compound & symmetry & theory & V/N [Å³ per atom] \\
\hline
Al$_{6}$Cu$_{3}$IrRu$_{4}$ & Amm2 & PET-MAD-S 1.6 (machine-learned potential) & 13.1 \\